## gallium mononitride (GaN), Ge-on-N substitution, charge 0, spin 1/2, about C1 symmetry, nucleus: Ga with 3 N at 1.95 Å and 1 Ge at 2.24 Å, 2.24 Å from the atom with the most spin
DD-PBE0 on HSE06 geometries results
remark: the isotropic part lacks core polarization
isotropic ⁶⁹Ga hyperfine coupling a: -64.3 MHz
axial ⁶⁹Ga hyperfine coupling b (A∥ = a + 2b): -1.81 MHz